DFT-r2SCAN run on Nb₆Mo₅Al (space group C2/m, No. 12), neutral vacant Nb site (VNb) (next to 1 Al, 7 Mo and 6 Nb), 24 atoms/cell finished: mean radial displacement of the defect's first coordination shell (positive outward) = -0.020 Å, maximum displacement of a host atom from its unrelaxed position = 0.088 Å
r²SCAN+D3(BJ) run on InGaSe₃ (space group C2/m, No. 12) finished: average volume per atom = 26.5 A^3/atom
DFT-r2SCAN run on AuBi (space group P6₃/mmc, No. 194), (101̄0) slab, film 4.0 angstroms in thickness finished: specific surface energy = 0.31 J m-2
DFT-HSE06 run on NiCuTe, (001) film, about 12 Å thick (on the ordered crystal's own axes), with Fe for the outermost Cu finished: computed band gap = 0.00 eV
PET-OMat-S (machine-learned potential) run on Pt₃Cu₇ (space group C2/m, No. 12), (010) slab, film 7.5 angstroms in thickness finished: specific surface energy = 1.73 J m-2
DFT-HSE06 run on CsVO3 (space group Pbcm) finished: computed lowest direct band-gap energy E_dir = 4.646 eV
DFT (LDA) run on ordered In₀.₈Al₀.₂P₀.₈As₀.₂ (space group Imm2, No. 44), Zn-for-In substitution (ZnIn) (site 3 of 4), on 1 of 12 sublattice sites (remark: doubtful: it includes the strain energy of another functional's geometry) finished: substitution energy = 0.70 eV
SOGGA run on ZrSnS₂Te₂ (space group Pm, No. 6), atomically thin sheet, 5 ML (remark: doubtful) finished: work function = 5.46 eV
DFT-r2SCAN run on Ti₃FeCoIr (space group I4/mmm, No. 139) finished: computed band gap = 0.00 eV
DFT-r2SCAN run on Ti₃Ir₂Ge₃ (space group P6̄2m, No. 189), neutral vacant Ge site (VGe), vs. pure elements, 24 atoms/cell finished: formation energy E_f = 2.20 eV
DFT-PBEsol run on Ti₃Pt₅ (space group P4/mmm, No. 123), (110) slab, film 4.7 angstroms in thickness finished: work function = 4.60 eV
HISS run on Ca₄LaSe₅ (space group I4/mmm, No. 139), (110) slab, film 8.9 angstroms in thickness finished: DOS near EF (about ±0.2 eV) = 0.144 states/eV per atom
DFT-PBEsol run on MgHN (space group Ama2, No. 40), (110) slab, film 8.8 angstroms in thickness finished: specific surface energy = 1.05 J m-2
DFT-r2SCAN run on CsScHgF₆ (space group P312, No. 149), O-for-F substitution (OF), x_O = 5.56% (remark: doubtful) finished: computed maximum gap around the Fermi energy = 2.030 eV
DFT-PBEsol run on MgLa2Pd3As4 (space group P-4m2), neutral Pd vacancy (4-fold site), 40-atom cell finished: DOS near EF (about ±0.4 eV) = 0.354 states/eV per atom
DFT-HSE06 run on WCo₂Al (space group P4/mmm, No. 123), (110) slab, film 5.7 angstroms in thickness finished: computed band gap = 0.00 eV